According to r²SCAN + spin-orbit coupling, Sr₂AlRuO₆ (R3̄m, #166) has a Ru orbital magnetic moment (spin quantization axis along c) of -0.012 μB and an orbital magnetic moment of ruthenium with spins along the a axis of -0.015 μB.
According to r²SCAN + spin-orbit coupling, Mn2Pd7Au2 (Imm2) has a Mn orbital moment for magnetization along the b axis of 0.020 μB and an orbital magnetic moment of manganese with spins along the a axis of 0.017 μB.
According to r²SCAN + spin-orbit coupling, Sc₃FeC₃ (Cmcm, #63) has a Fe orbital moment for magnetization along the b axis of 0.025 μB and an orbital magnetic moment of iron with spins along the a axis of 0.027 μB.
At the r²SCAN + spin-orbit coupling level, NiPt₃ (C2/m, #12) shows a Ni orbital moment for magnetization along [0.90 0 1] of 0.021 μB and a Ni orbital moment for magnetization along the b axis of 0.007 μB.